Simulation summary

hybrid DFT (HSE06) predicts that TiTa5W6 in Immm has a calculated Eg of 0.00 eV. hybrid DFT (HSE06) gives the (101) surface of Ti5In4Al in P4/mmm (8.7 Å film) (remark: doubtful: it includes the strain energy of another functional's geometry) a surface energy of 1.72 J m⁻².